Calculated properties

Compound; Space group; Method; Volume [Å³ per atom]
WMoO6; P2_1, #4; PET-OMat-S (machine-learned potential); 14.2